First-principles data

| formula | space group | case | theory | remark | result |
|---|---|---|---|---|---|
| α-zirconium | - | - | r2SCAN | - | magnetic moment per atom 0.00 μB/atom |
| Sr6ZrO8 | Fm-3m | - | r2SCAN+rVV10 | - | formation energy from the elements -3.22 eV per atom |
| Fe3Mo2Si | P6_3/mmc, No. 194 | - | r2SCAN | - | density 8.44 g/cm³; energy above the convex hull of competing phases 23 meV atom⁻¹; atomisation energy per atom 5.17 eV per atom; density of states at the Fermi level 0.50 per eV per atom |
| Ti3V | Fm-3m | - | r2SCAN | - | cell volume per atom 16.9 Å3/atom |
| EuGe2-type calcium disilicide | - | (01-11) surface plane | r2SCAN | - | surface energy σ 0.69 J/m2 |
| Fe3Ni4Al | I4/mmm | (112) surface | r2SCAN | - | work function φ 4.43 eV |
| chalcopyrite copper gallium ditelluride | I-42d, No. 122 | (111) surface plane | r2SCAN+rVV10 | may be polar | surface energy σ 0.61 J/m2 |
| Ca3Ge | Pm-3m, No. 221 | - | r2SCAN | - | magnetic moment per atom 0.00 μB/atom |
| Bi4Pb7Se13 | C2/m, No. 12 | (10-3) surface plane | r2SCAN+rVV10 | - | surface energy σ 0.49 J/m2 |
| LiNbO3-type FeInO3 | - | - | UppASD on a fit to orders in HSE06 | - | Néel temperature used in the spin-dynamics simulation 563 K; frequency at the top of the magnon spectrum at room temperature 12.2 THz; magnon linewidth at the top of the spin-wave spectrum (300 K) 1.2 THz |
| AlInO2 | R-3m, No. 166 | - | r2SCAN+rVV10 | - | incompressibility 172 GPa |
| FeMn3 | Immm, No. 71 | (112) surface plane | r2SCAN | - | work function φ 4.62 eV |
| O6SnTi2 | P2_1/c, No. 14 | - | r2SCAN | - | formation energy from the elements -2.80 eV per atom |
| Ni2P2Y | I4/mmm, No. 139 | - | r2SCAN | - | cell volume per atom 13.9 Å3/atom |
| AlCu2GaS4 | I-4, No. 82 | - | HSE06 | - | computed direct band gap 2.61 eV; density 3.88 g/cm³; energy above the convex hull of competing phases 1 meV atom⁻¹ |
| IrOTi3 | Cmcm, No. 63 | - | a learned potential, quasi-harmonic to first order, on a structure that the potential relaxed and DFT didn't | - | coefficient of linear thermal expansion parallel to c at room temperature (machine learning force field) 8.0 ppm/K |
| COsV2 | P6_3/mmc, No. 194 | (20-23) surface plane | r2SCAN | - | surface energy σ 2.96 J/m2 |
| F5K2Pd | P4/mmm, No. 123 | - | r2SCAN+rVV10 | - | magnetic moment per atom 0.00 μB/atom |
| AlC2Sc3 | P6_3/mmc, No. 194 | - | r2SCAN | - | cell volume per atom 16.4 Å3/atom |
| GeNSr | P4/nmm, No. 129 | - | r2SCAN | - | shear modulus G 30 GPa; elastic modulus 78 GPa |
| hexagonal BaO3Tc | - | - | PET-OMat corrected by r2SCAN, by classical dynamics at 300 K | - | coefficient of linear thermal expansion (CLTE) at room temperature from MD simulations using a DFT-corrected machine-learning potential 10.8 ppm/K |
| Ga2GeSe | I-42d | - | AFQMC on the volume (with the RPA's size correction) | - | auxiliary-field QMC bulk modulus B 69.5 GPa; volume from auxiliary-field quantum Monte Carlo 23.45 Å3/atom; auxiliary-field quantum Monte Carlo correction to the volume -1.2 % |
| Fe6Al2B | P-62m | (11-21) surface | r2SCAN | - | surface energy σ 2.28 J/m2 |
| β-anhydrous magnesium sulfate | - | (011) surface plane | r2SCAN+rVV10 | - | surface energy σ 0.78 J/m2 |